| crystal | space group | method | formation energy per atom [eV atom⁻¹] |
|---|---|---|---|
| Sc2VCo3 | P6_3/mmc | DFT-r2SCAN | -0.20 |
| Y4Te3S | R-3m | r²SCAN+rVV10 | -1.73 |
| Ba3Mn2TiO9 | P6_3/mmc | r²SCAN+U | -2.84 |
| K2LaUS4 | P2/m | r²SCAN+rVV10 | -1.99 |
| Tl2CdNpCl8 | P2/m | r²SCAN+rVV10 | -1.64 |
| BaMgRhZn2 | P4/mmm | DFT-r2SCAN | -0.33 |
| Ni3AuN | Pmmm | DFT-r2SCAN | 0.05 |
| C2H6PONSCl2 | P-1 | r²SCAN+rVV10 | -0.37 |
| CdCrF5 | C2/c | r²SCAN+U | -2.79 |
| Rb4VBr6 | R-3c | r²SCAN+U+rVV10 | -1.79 |
| RuIrTe4 | P2/m | DFT-r2SCAN | -0.31 |
| Cs6Po2Se | Immm | r²SCAN+rVV10 | -1.17 |
| RbKIn2I4 | P2/m | r²SCAN+rVV10 | -1.06 |
| Sc5Fe2Ag | I4/mcm | DFT-r2SCAN | -0.06 |
| AgCuRuF6 | P4_2nm | DFT-r2SCAN | -1.65 |
| NiPd2AuAl4 | R-3m | DFT-r2SCAN | -0.66 |
| K2LaAtO6 | Fm-3m | DFT-r2SCAN | -1.72 |
| Sr6Sn2O | P2_1/c | DFT-r2SCAN | -1.12 |
| LaScGa3 | Cmcm | DFT-r2SCAN | -0.73 |
| ordered SrPt2Ga1.5Al0.5 | P-4m2 | DFT-r2SCAN | -0.96 |
| WAl | Fd-3m | DFT-r2SCAN | -0.07 |
| VFe4Ga | Cmmm | DFT-r2SCAN | -0.12 |
| La2Pt4In3Si | P-4m2 | DFT-r2SCAN | -0.88 |
| Rb3NbPoSe3 | R3m | r²SCAN+rVV10 | -1.16 |